DFT results

| Formula | Space group | Method | Shear modulus [GPa] | Young's modulus [GPa] | Poisson ratio | Density [g/cm³] | Hydrostatic bulk modulus [GPa] | Universal anisotropy index |
|---|---|---|---|---|---|---|---|---|
| BaAg5Ga2 | Immm | r²SCAN | 19.0 | 51.8 | 0.36 | 7.90 | 62.4 | 1.2 |
| Y₃RuPt₂InSn₂ | Amm2, orthorhombic | r²SCAN | 41.5 | 111 | 0.34 | 9.56 | 112 | 1.1 |